[r2SCAN] Y2IrSn4 (Amm2, no. 38): interband ε2 (0.5 eV) = 41, interband ε2 (0.75 eV) = 33, interband ε2 (1 eV) = 32, interband ε2 (1.25 eV) = 21, interband ε2 (1.5 eV) = 17, interband ε2 (2 eV) = 20